First-principles data

Sr$_2$PtAg$_3$ (space group Cm, No. 8) by DFT-r2SCAN → stiffness coefficient c$_{44}$ 24.3 GPa, stiffness coefficient c$_{55}$ 23.6 GPa, stiffness coefficient c$_{66}$ 22.1 GPa, stiffness coefficient c$_{15}$ 5.5 GPa, stiffness coefficient c$_{25}$ 15.4 GPa, stiffness coefficient c$_{35}$ -1.9 GPa
K₃La₃US₈ (space group R3̄m, #166) by r²SCAN+rVV10 → magnetisation μ$_{0M}$ 0.052 T
RuZnSn4 (space group I4/mcm) by DFT-r2SCAN → heat of formation -0.08 eV/atom
Ba$_2$BiAlS$_5$ (space group Cmc2$_1$, No. 36) by r²SCAN+rVV10 → volume per atom 26.5 Å³/atom
CuGa (space group C2/m) by DFT-r2SCAN → ε$_2$ at 0.5 eV excluding the intraband (Drude) term 40, ε$_2$ at 0.75 eV excluding the intraband (Drude) term 30, ε$_2$ at 1 eV excluding the intraband (Drude) term 22, ε$_2$ at 1.25 eV excluding the intraband (Drude) term 29, ε$_2$ at 1.5 eV excluding the intraband (Drude) term 32, ε$_2$ at 2 eV excluding the intraband (Drude) term 26
LaCeCu2O2Te2 (space group P4mm) by DFT-HSE06 → theoretical band gap E$_g$ 2.15 eV
ScPtZn$_3$ (space group P2$_1$/m, No. 11) by DFT-r2SCAN → zz component of the Sc electric-field-gradient tensor in its principal axis system -3.28 ×10²¹ V/m², EFG asymmetry (Sc) 0.87, Sc quadrupolar coupling constant C$_Q$ (absolute value) 17.4 MHz, highest-frequency Sc NQR line 3.43 MHz
CsZnAmTe$_3$ (space group Cmcm, No. 63) by r²SCAN+rVV10 → heat of formation -1.16 eV/atom